LC-ωPBE-D3(BJ)/SMD//B3LYP-D4 gives the solution-phase reaction S(O)<sub>2</sub>(OH)(OOH) + SiH(OH)(SiH<sub>3</sub>)<sub>2</sub> → H<sub>2</sub>SO<sub>4</sub> + SiH(OH)(SiH<sub>3</sub>)(OSiH<sub>3</sub>) (solvent: water) (undissociated molecules at 1 mol/L in pure water, no explicit solvent) (remark: checked against only a few measurements) a free-energy change ΔG from reactants to products at 25 °C of -541.9 kJ/mol.
HISS predicts that the complex formed by an As monovacancy and substitutional C on the As site in ZB AsGa (net spin 1 μB at charge -1 and 0 μB at charge -2) (remark: one charge is never the lowest (negative U); the pair isn't bound at some charges; one vibration describes it poorly; such barriers missed their lab check, and real ones can be far lower) has an E<sub>b</sub>,n (classical, CC diagram, q = -1 before capture) of 0.05 eV.
HSE06-D3(BJ)//r2SCAN+rVV10 gives the reaction CH2* → CH* + H* (decomposition of an adsorbed fragment; the group's H moves to a surface Ge atom that is two bonds from its site) bridging the two atoms of one dimer (Ge and Ge) on Ge-terminated Si(001)-2×1, otherwise clean (2.36 nm² cell) (remark: not checked against measurements) a reaction energy ΔE of 1.35 eV and a reaction energy (to the product, at the best site found) of 1.20 eV.
r2SCAN gives the complex formed by substitutional Ti on the Hf site and substitutional F on the O site in hafnon (HfO<sub>4</sub>Si) (charge 0, Cs symmetry, local vibrational mode: the only one, mainly a stretch of Si-F, in a phonon gap) a fractional contribution of the defect's fluorine atom to the kinetic energy of the mode of 0.55, a kinetic energy distribution (KED) fraction for one silicon atom 1.65 Å from the defect's fluorine of 0.36 and an inclination to the c axis of the motion of the fluorine atom in the defect of 63 degrees.
r2SCAN predicts that N trapped at a vacancy in Os (space group P63/mmc) (N next to 3 Os) (remark: rough, from a coarse k-mesh) has a relaxation volume of 0.0 Å3.
optB88-vdW//rev-vdW-DF2 predicts that CH3 adsorbed on Al/Rh-terminated RhAl(110) precovered with 5.9 Al(CH3) per nm² (1.01 nm² cell) (remark: the same calculation in rev-vdW-DF2 missed its lab check on clean surfaces; the layer rearranges into a higher form than its reference, and a lower one may exist) has an energy of adsorption (negative = exothermic) of -1.17 eV and an adsorption energy relative to that on the clean surface (positive = destabilized) of 0.66 eV.
RPBE//rev-vdW-DF2 predicts that F–H bond cleavage in HF* on Si-terminated tetragonal WSi<sub>2</sub>(112) precovered to 12.1 F per nm² (1.24 nm² cell) (remark: not checked against measurements; the surface itself rearranges; an adsorbed state may be short-lived; the layer has a lower arrangement that the search missed; the search may have missed a lower arrangement of the layer; may include a further rebuilding of the surface) has a ΔE<sub>r</sub> (each adsorbed species calculated separately) of -0.84 eV.
HISS gives the complex formed by a Ga monovacancy and substitutional N on the O site in β-Ga<sub>2</sub>O<sub>3</sub> (space group C2/m) (on the Ga site with 4 O neighbours at a mean 1.84 Å and the O site with 3 Ga neighbours at a mean 1.87 Å, net spin 2 μB at charge 0 and 1 μB at charge -1) (remark: one charge is never the lowest (negative U); the host also self-traps holes; such values missed their lab check) an emission FWHM at 0 K for hole capture in charge state -1 of 0.56 eV.
RPBE on rescaled r2SCAN geometries gives cleavage fracture on a (001) plane decorated with Nb_Mo substitutional defects in MoSi<sub>2</sub> (molybdenum silicide) (space group I4/mmm) (C11b structure, 2.44 Nb per nm² or 1 per 4 primitive cells of the plane, neutral cell, cut between atomic planes 1.33 Å apart, with Si outermost on both sides) (remark: not checked against measurements) a change in relaxed cleavage energy per niobium atom (energy of segregation from the crystal to the cleaved surface, negative means embrittlement) of -0.35 eV, a change in relaxed work of separation ΔW<sub>sep</sub>/W<sub>sep</sub>,0 relative to the pure crystal of -3.1 % and a relaxed W<sub>sep</sub> (total for the two surfaces) of 4.21 J/m^2.
r2SCAN predicts that cleavage on the (111) plane of ZnTe (space group F-43m) (cut between atomic planes 2.65 Å apart, with Zn outermost on one side and Te on the other) (remark: on a k-mesh that may miss the band edges) has a calculated band gap at a rigid opening of 0.15 Å of 1.70 eV, a calculated band gap at a rigid opening of 0.3 Å of 1.56 eV, a calculated band gap at a rigid opening of 0.45 Å of 1.36 eV, a calculated band gap at a rigid opening of 0.6 Å of 1.14 eV, a calculated band gap at a rigid opening of 0.68 Å of 1.01 eV and a calculated band gap at a rigid opening of 0.8 Å of 0.82 eV.
RPBE on rescaled r2SCAN geometries gives a freestanding nanowire (growth direction [0001], diameter 1.25 nm) of Re (space group P6<sub>3</sub>/mmc) (37 atoms per repeat, 300 K, current along the wire) (remark: not checked against measurements) a ballistic Landauer conductance of 11.7 G₀, a Sharvin conductance per unit area of 0.734 ×10¹⁵ S/m², a per-area ballistic conductance ratio (G/A)/(G/A)_bulk of 0.492 and a CRTA conductivity divided by the bulk value at identical τ of 0.273.
r2SCAN+rVV10 predicts that the reaction O-H* + SiMe(NMe2)3 → O-SiMe(NMe2)2* + HNMe2 (first ligand exchange) on a-SiO<sub>2</sub> at a surface coverage of 4.1 OH/nm² (1.45 nm² cell) (remark: not checked against measurements; one patch of a glass that a learned potential made) has an E(pre-reaction complex) − E(surface) − E(gas-phase reactant) of -1.37 eV, a reaction energy with reactants and products at infinite separation of -1.49 eV, an energy change on going from infinitely separated reactants to surface-bound products, before any desorb of -1.96 eV and a volatile by-product desorption energy of 0.47 eV.